Calculated properties

Task: estimate the r²SCAN with HSE06 band edges + a polaron self-interaction correction result for the Y_{Sn} defect in rutile SnO2 (P4_2/mnm, #136) (remark: such peaks were too low in GaN; this method missed its lab check on levels).
Answer: PL band maximum ħω_max for radiative capture of a CBM electron in charge state 0 0.92 eV

Q: What does DD-r²SCAN give for the F_{C} defect in C (Fd-3m, #227) (most stable geometry for each charge state)?
A: The lowest principal value of the force dipole tensor at defect charge q = +1, Fermi level at the top of the valence band (positive when it dilates the crystal) is 14.1 eV, the intermediate principal double-force moment of the defect (elastic dipole, positive = expansive), charge +1, Fermi level at the top of the valence band is 17.7 eV and the P_max(q = +1, EF = E_VBM), largest eigenvalue of the elastic dipole tensor (positive = expansion) is 22.8 eV.

Q: What does harmonic transition-state theory on optB88-vdW//rev-vdW-DF2 give for the reaction Ru(C6H6)(chd)* → Ru(chd)* + C6H6* on Ru(0001) precovered with 10.1 H per nm² (1.59 nm² cell, chd: 1,3-cyclohexadiene) (remark: the same calculation in rev-vdW-DF2 missed its lab check on clean surfaces' barriers; the search may have missed a lower arrangement of the layer; the path may rise further; only an estimate, as no saddle converged; may be too fast, as any rise to the separated fragments isn't counted)?
A: The log10 of the forward rate coefficient in s⁻¹ at 200 °C is 4.8, the log10 of the forward rate coefficient in s⁻¹ at 300 °C is 6.0 and the log10 of the forward rate coefficient in s⁻¹ at 400 °C is 6.9.

Task: estimate the PBEsol ΔSCF on r²SCAN+rVV10 geometries result for a surface Al atom (bonded to 3 O, and to C of the adsorbate; 0.7 Å above the adsorbate-free surface's top heavy atom) beside reacted SiMe3(OH) (split into C2H7OSi (on Al and O) and CH3 (on Al)) on clean α-Al2O3(0001) surface (adsorbate coverage of 0.73 per nm²) (remark: its lab check passed, but had no case like this; its calibration, in a metal, may not carry over; other products may be lower).
Answer: Al 2p3/2 XPS binding energy referred to the vacuum level of the surface before adsorption and calibrated to a single measured peak 77.93 eV

Task: estimate the r²SCAN+rVV10 on rescaled rev-vdW-DF2 geometries result for a substitutional Ga impurity at a lattice site 2.2 Å beneath the (111) surface of Ir (remark: the same calculation in rev-vdW-DF2 missed its lab check on pure metals).
Answer: ΔE_sub (Ga from GaH3(g) − 3/2 H2(g), Ir to Ir(s)) -2.32 eV and segregation energy relative to the equivalent site 4.4 Å below the surface (negative if this site is favored) -0.48 eV

Task: estimate the HSE06-D3(BJ)//r²SCAN+rVV10 result for the etch reaction NiF2(s) + CH4(g) → NiF(CH3)(g) + HF(g) of crystalline NiF2 (P42/mnm) (remark: only r2SCAN+rVV10 has a lab check's verdict).
Answer: total reaction energy per atom removed 4.45 eV

Q: What does r2SCAN give for the N_O defect in amorphous InGaZnO4 with a low mass density of 5.24 g cm⁻³ (charge 0, with N bonded to Ga at 1.88 Å, Zn at 1.90 Å, In at 2.16 Å) (remark: a learned potential made the glass)?
A: The AIM charge q(N) of that atom is -1.16 e.

Q: What does ωB97M-V//ωB97X-D3(BJ) give for the gas-phase reaction of NbF5 with CH3CH(CH3)OH to form Nb(CH3CH(CH3)O)F4 by proton transfer and HF elimination?
A: The quantum tunnelling correction factor at 100 °C from the Eckart model for the highest transition state is 1, the quantum tunnelling correction factor at 200 °C from the Eckart model for the highest transition state is 1, the quantum tunnelling correction factor at 300 °C from the Eckart model for the highest transition state is 1 and the quantum tunnelling correction factor at 400 °C from the Eckart model for the highest transition state is 1.

Q: What does ωB97M-V//PBE0-D3(BJ) give for the gas-phase reaction InMe2Cl + NH3 → InMeCl(NH2) + CH4 (remark: not checked against measurements; the barrier from the reactants' complex may be much higher)?
A: The enthalpy of activation at 298 K (one step, relative to separated reactants) is 86.2 kJ mol⁻¹, the ΔG‡ (298 K, 1 bar), one step, relative to separated reactants is 129 kJ mol⁻¹, the ΔG‡ (500 K, 1 bar), one step, relative to separated reactants is 159 kJ mol⁻¹ and the ΔG‡ (700 K, 1 bar), one step, relative to separated reactants is 188 kJ mol⁻¹.

Q: What does optB88-vdW on rev-vdW-DF2 geometries give for an ordered monolayer of the thiol C12H23F3S (R-SH → RS* + ½ H2, R = 12,12,12-trifluorododecyl) on bare Mo(110) surface (coverage 4.09 molecules nm⁻², 2 per surface cell) (remark: not checked against measurements)?
A: The monolayer formation energy per molecule from the uncoated substrate and the vapor (negative values favorable) is -3.83 eV.

Q: What does r²SCAN+rVV10 give for the polar Pca2₁ phase of Hf0.5Zr0.5O2 with 6.25 cat.% Te (zero pressure, one Hf15Zr15Te2O64 SQS)?
A: The effective coordination number of tellurium is 4.5, the mean bond length of tellurium atoms is 2.059 Å, the effective coordination number of hafnium is 6.8, the mean bond length of hafnium atoms is 2.135 Å, the effective coordination number of zirconium is 6.8 and the mean bond length of zirconium atoms is 2.148 Å.

Q: What does RPBE give for off-center O on Ru's site in RuSi (Pm-3m) (remark: not checked against measurements)?
A: The defect formation energy relative to the lowest-energy O site at the Ru-rich limit where a native defect becomes spontaneous is 0.00 eV, the defect formation energy relative to the lowest-energy O site at the Si-rich limit where a native defect becomes spontaneous is 0.00 eV and the ΔEf relative to the most stable O site (midpoint chemical potentials) is 0.00 eV.

Q: What does r2SCAN give for a Ga atom (bonded to 5 O at 1.91 to 2.10 Å) in a-InGaZnO (In:Ga:Zn = 1:2:1) (defect-free, melt-quenched sample 1) (remark: such values missed their lab check; a learned potential made the glass)?
A: The NQCC C_Q for Ga-71 is 22.6 MHz and the asymmetry ηQ of the quadrupole coupling tensor is 0.39.

Q: What does r²SCAN+rVV10//rev-vdW-DF2 give for the reaction cyclo[CH2CH2CH2CH2CHCH]* → cyclo[CH2CH2CH2CHCHCH]* + H* on Si-terminated C54-TiSi2(111) (remark: not checked against measurements)?
A: The ΔE of reaction with adsorbates at infinite separation is 0.45 eV.

Task: estimate the r²SCAN ΔSCF result for an In atom (with a share of the trapped electrons; neighbours O at 2.11, 2.19, 2.21 and 2.26 Å; nearest metal In at 2.83 Å; 3.32 Å from the defect) at interstitial H (charge -1; as a hydroxyl; nearest metals Ga at 2.4 Å, Zn at 2.6 Å, Zn at 2.8 Å, In at 2.9 Å and Ga at 3.0 Å) in a-InGaZnO (In:Ga:Zn = 4:2:3) (remark: not checked against measurements; a learned potential made the glass; metals trap two of the electrons, and in HSE06 such forms are almost never as stable as charge +1; without the cell's charged background, about 0.2 eV higher per unit of positive charge).
Answer: In 3d core-level binding energy shift relative to the In average in the defect-free film -0.36 eV

Q: What does rev-vdW-DF2//r²SCAN+rVV10 give for the reaction Zr* + 4 F* + Hacac(g) → Zr vacancy + ZrF3(acac)(g) + HF(g) at a top Zr atom (originally bonded to already come out onto the surface, 6.4 Å from its site, and has 6 F) on m-ZrO2(-111) fluorinated to 18.0 F per nm² (rebuilt surface, 1.33 nm² simulation cell) (remark: r2SCAN+rVV10 missed its lab check on which materials etch; the surface has many rebuilt forms, and lower ones may exist; the surface is metastable, as it has a lower form)?
A: The total reaction energy per atom removed is 1.89 eV.

Q: What does LAK on r²SCAN geometries give for an O atom (bonded to 3 In; 2.93 Å from the defect) at an O vacancy holding one H (charge +1; as H on metal; the missing O was bonded to 4 In; nearest metals In at 2.0 Å, In at 2.4 Å, In at 2.5 Å, In at 2.6 Å and In at 3.2 Å) in amorphous In-Ga oxide (In:Ga = 3:1) (remark: such values missed their lab check; a learned potential made the glass)?
A: The NQCC C_Q for ¹⁷O is 4.99 MHz.

Q: What does r2SCAN give for GaN (space group P6_3mc) doped with 6.1×10²⁰ cm⁻³ of Ge replacing 1.39% of the Ga atoms (neutral dopants in a periodic supercell, undoped r2SCAN lattice parameters, without SOC) (remark: the same calculation in HSE06 missed its lab check)?
A: The calculated ΔEg on doping (host-like band edges) is -0.032 eV.

Task: estimate the harmonic transition-state theory on rev-vdW-DF2 result for HCO(ads) → CH(ads) + O(ads) on the W(110) surface (remark: this method missed its lab check on barriers).
Answer: log10 of the forward rate coefficient in s⁻¹ at 200 °C 11.6, log10 of the forward rate coefficient in s⁻¹ at 300 °C 11.9, log10 of the forward rate coefficient in s⁻¹ at 400 °C 12.1 and common logarithm of the rate constant of the back reaction in s⁻¹ per site, at 300 °C and unit coverages -5.9

Task: estimate the harmonic transition-state theory on RPBE//rev-vdW-DF2 result for the reaction Al(CH3CH(CH2)CH3)2(EtCp)* → Al(CH3CH(CH2)CH3)(EtCp)* + CH3CH(CH2)CH3* on Al/Ir-terminated IrAl(110) (remark: only an estimate, as no saddle converged).
Answer: log10 of the forward rate coefficient in s⁻¹ at 200 °C 8.7, log10 of the forward rate coefficient in s⁻¹ at 300 °C 9.5, log10 of the forward rate coefficient in s⁻¹ at 400 °C 10.1, common logarithm of the rate constant of the back reaction in s⁻¹ per site, at 300 °C and unit coverages 2.4 and log10 of the reactive sticking probability at 300 °C -7.6

Q: What does rev-vdW-DF2 give for dissociation of adsorbed NbCl4 into NbCl3* and Cl* on Si-terminated NbSi2(10-12) (remark: this method puts whole depositions too far uphill; the surface itself rearranges)?
A: The ΔE of reaction with adsorbates at infinite separation is -0.73 eV.

Task: estimate the r²SCAN + T-matrix and Boltzmann transport result for a vacancy on P's site in zinc-blende AlP (F-43m) (charge +3, no free-carrier scattering, 1e20 defects/cm³, 300 K, relaxation-time approximation) (remark: this method missed its lab check on dopants that give free carriers; the defect's scattering is probably a little low; a lower structure may have been missed; this charge state may not be the stable one).
Answer: phonon frequency at 50% cumulative lattice thermal conductivity 2.0 THz and phonon mean free path at 50% cumulative thermal conductivity 220 nm

Q: What does HSE06-D3(BJ)//r²SCAN+rVV10 give for the reaction Zn* + 2 HCl(g) + 2 PMe3(g) → Zn vacancy holding 2 H + ZnCl2(PMe3)2(g) at a top Zn atom (originally bonded to 3 O) on clean w-ZnO(10-10) (1.34 nm² slab cell) (remark: not checked against measurements)?
A: The total reaction energy per atom removed is -3.36 eV.

Q: What does LAK + defect scattering theory give for the Cl_{Ag} defect in Ag (Fm-3m, #225)?
A: The Δρ0/c in the dilute limit is 6.65 μΩ cm per at.%.